DFT results

formula, symmetry, system, theory, remark, calculated widest gap near the Fermi level [eV]
Pb₃TiSn₂O₉, P3m1, "lead-site indium (site 3 of 3), 1 out of 6", PBEsol, doubtful, 0.555